DFT results

YZrMo4 in F-43m, neutral vacant yttrium site, 24-atom cell, from the pure elements; HSE06 (remark: doubtful: it includes the strain energy of another functional's geometry); energy of formation 5.47 eV